| Crystal | Space group | System | Method | Remark | Substitution energy [eV] |
|---|---|---|---|---|---|
| orthorhombic MgSiN2 | Pna2_1, orthorhombic | substitutional Y on the Mg site (YMg), 1-in-8 replacement | LDA | doubtful: it includes the strain energy of another functional's geometry | 1.81 |
| AgBC4N4 | P-43m | As substituting for C, 1 in 16 | LDA | doubtful: it includes the strain energy of another functional's geometry | 2.67 |